{"formula": "bare Ru(0001) slab", "case": "tris(acetylacetonato)rhodium adsorbed, surface cell area 1.57 nm²", "xc": "r2SCAN+rVV10", "remark": "crowded by its periodic images; the adsorbed molecule has a nearly broken bond", "non-dissociative adsorption energy (negative if bound) [eV]": -4.52}
{"formula": "TiN(111) covered by a complete O layer continuing the N sublattice, with H on one third of the O atoms", "case": "reaction CoCp(CO)2 → Co(C5H5)(CO)* + CO (CoCp(CO)2 = dicarbonyl(cyclopentadienyl)cobalt), surface cell area 0.93 nm²", "xc": "rev-vdW-DF2//r2SCAN+rVV10", "remark": "not checked against measurements", "E(separated products) − E(separated reactants) [eV]": 1.21}
{"formula": "fluorine-functionalized amorphous HfO2 at a coverage of 6.7 F/nm²", "case": "reaction HfCl4 → HfCl4* (between the inhibitors) at a full inhibitor layer of aniline (bound by aniline → aniline*; 3.3 per nm²), less one molecule per cell,, 1.19 nm² surface unit cell, gas-phase pressure of 10 Pa", "xc": "transition-state theory on HSE06-D3(BJ)//r2SCAN+rVV10", "remark": "not checked against measurements; a lower path may exist; from a constrained structure, not a true saddle; one patch of a glass that a learned potential made; the slab has a lower form; the top may be a constrained point on the way into the layer; with estimated vibrations", "log10[k(250 °C)/s⁻¹] for the adsorbed precursor state reacting": 7.0}
{"formula": "a-SiO2 slab with 4.1 surface OH per nm²", "case": "(cyclopentadienyl)tris(dimethylamido)hafnium adsorbed on a full inhibitor layer of CF3COOH (bound by CF3COOH + OH* → C2O2F3* + H2O; 3.4 per nm²), less one molecule per cell,, surface cell area 1.45 nm²", "xc": "rev-vdW-DF2//r2SCAN+rVV10", "remark": "not checked against measurements; one patch of a glass that a learned potential made; the slab has a lower form", "non-dissociative adsorption energy (negative if bound) [eV]": -0.66}
{"formula": "hydroxylated (0001) face of hexagonal wurtzite ZnO with OH in bridging positions at 5.6 groups per nm²", "case": "reaction O-H* + Ru(EtCp)2 → O-Ru(EtCp)* + EtCpH (Ru(EtCp)2 = bis(ethylcyclopentadienyl)ruthenium), surface cell area 1.08 nm²", "xc": "optB88-vdW//r2SCAN+rVV10", "remark": "not checked against measurements; the polar slab has an unscreened field", "reaction energy from the separated reactants to the adsorbed products [eV]": 0.01, "E(separated products) − E(separated reactants) [eV]": 1.14, "desorption energy E_des of the gas-phase product [eV]": 1.13}
{"formula": "amorphous MoO3 with an OH density of 4.1 nm⁻², as a model of native Mo oxide", "case": "reaction Ru(EtCp)2 → C14H17Ru* + H* (by C-H scission; Ru(EtCp)2 = bis(ethylcyclopentadienyl)ruthenium) at a full inhibitor layer of pyridine (bound by pyridine → C5H4N* + H*; 2.0 per nm²), surface cell area 1.46 nm²", "xc": "r2SCAN+rVV10", "remark": "not checked against measurements; a higher saddle may lie on the way; a structure isn't fully relaxed; from a constrained structure, not a true saddle; its electronic state is in doubt; one patch of a glass that a learned potential made", "apparent barrier (transition state vs. separated reactants) [eV]": 2.76, "activation barrier relative to the adsorbed state [eV]": 3.73, "ΔETS, inhibited minus uninhibited surface, each at its best site [eV]": 2.70}
{"formula": "bare W(110) slab", "case": "reaction [C8H20NSi]* + HfCl4 → Cl* + [C8H20NSi]HfCl3* at a full inhibitor layer of (tert-butyl)(dimethylamino)dimethylsilane (bound by SiMe2(tBu)(NMe2) → SiC8H20N* + ½ H2; 2.0 per nm²), 1.48 nm² surface unit cell, gas-phase pressure of 10 Pa", "xc": "transition-state theory on rev-vdW-DF2//r2SCAN+rVV10", "remark": "not checked against measurements; an unconfirmed saddle; the product can fall back, so it assumes a further step that takes 1 s; with estimated vibrations", "lg(r_net / s⁻¹) per site, competing pathways excluded, T = 150 °C": -21.5, "lg(r_net / s⁻¹) per site, competing pathways excluded, T = 250 °C": -20.0, "lg(r_net / s⁻¹) per site, competing pathways excluded, T = 350 °C": -19.0}
{"formula": "bare Cu(111) slab", "case": "reaction Si2Cl6 → Si(SiCl3)Cl2* + Cl* at a full inhibitor layer of aniline (bound by aniline → C6H6N* + ½ H2; 5.4 per nm²), surface cell area 1.48 nm²", "xc": "optB88-vdW//r2SCAN+rVV10", "remark": "not checked against measurements; a surface atom is drawn up, over an unknown barrier; from a constrained structure, not a true saddle; its electronic state is in doubt", "apparent barrier (transition state vs. separated reactants) [eV]": 2.33, "activation barrier relative to the adsorbed state [eV]": 2.83, "ΔETS, inhibited minus uninhibited surface, each at its best site [eV]": 2.19}
{"formula": "dimerized Si(100)-(2×1) slab bearing one NH2 per dimer along one side of the row and one H per dimer along the other", "case": "MoCl5 adsorbed on a full inhibitor layer of butanethiol (bound by BuSH + NH2* → C4H9S* + NH3; 3.4 per nm²), less one molecule per cell,, surface cell area 1.18 nm²", "xc": "transition-state theory on r2SCAN+rVV10", "remark": "not checked against measurements; with estimated vibrations", "activation energy for molecular desorption from the Arrhenius equation at 400 °C [eV]": 1.05, "log10 of the attempt frequency for molecular desorption in s⁻¹ at 400 °C": 17.7, "log10 of the rate constant for non-dissociative desorption in s⁻¹ at 250 °C": 7.6, "log10 of the rate constant for non-dissociative desorption in s⁻¹ at 400 °C": 9.9, "log10 of the rate constant for non-dissociative desorption in s⁻¹ at 550 °C": 11.3}
{"formula": "disordered RuO2 layer on Ru(0001), with 3.8 OH per nm² (a model of ruthenium's native oxide)", "case": "reaction O-H* + Ru(EtCp)2 → O-Ru(EtCp)* + EtCpH (Ru(EtCp)2 = bis(ethylcyclopentadienyl)ruthenium) at a full inhibitor layer of pyridine (bound by pyridine → pyridine*; 1.9 per nm²), surface cell area 1.57 nm²", "xc": "r2SCAN+rVV10", "remark": "an unconfirmed saddle; one patch of a glass that a learned potential made; the reference layer relaxed to a lower form", "net Bader charge of the reacting O atom at the TS [e]": -1.02, "net Bader charge of the reacting H atom at the TS [e]": 0.40, "net Bader charge of the reacting Ru atom at the TS [e]": 0.96, "net Bader charge of the reacting C atom at the TS [e]": -0.16}
{"formula": "hydroxylated rutile SnO2(110), with 4.7 terminal OH and 4.7 bridging OH per nm²", "case": "reaction O-[C3H9Si]* + Ru(EtCp)2 → O-Ru(EtCp)* + [C3H9Si]EtCp (Ru(EtCp)2 = bis(ethylcyclopentadienyl)ruthenium) at a full inhibitor layer of (dimethylamino)trimethylsilane (bound by SiMe3(NMe2) + H* → SiC3H9* + C2H7N; 2.3 per nm²), 1.29 nm² surface unit cell, gas-phase pressure of 10 Pa", "xc": "transition-state theory on rev-vdW-DF2//r2SCAN+rVV10", "remark": "not checked against measurements; from a constrained structure, not a true saddle; sensitive to the slab's thickness; the final products' energy is unknown; with estimated vibrations", "lg(r_net / s⁻¹) per site, competing pathways excluded, T = 150 °C": -62.5, "lg(r_net / s⁻¹) per site, competing pathways excluded, T = 250 °C": -50.6, "lg(r_net / s⁻¹) per site, competing pathways excluded, T = 350 °C": -42.5}
{"formula": "bare Pt(111)", "case": "reaction Hf(NMe2)4 → C8H23HfN4* + H* (by C-H scission; Hf(NMe2)4 = tetrakis(dimethylamido)hafnium) at a full inhibitor layer of acetic acid (bound by AcOH → C2H3O2* + ½ H2; 7.2 per nm²), less one molecule per cell,, 1.67 nm² cell", "xc": "optB88-vdW//r2SCAN+rVV10", "remark": "not checked against measurements; a product has no bond to the surface, and might desorb", "reaction energy from the separated reactants to the adsorbed products [eV]": -0.15}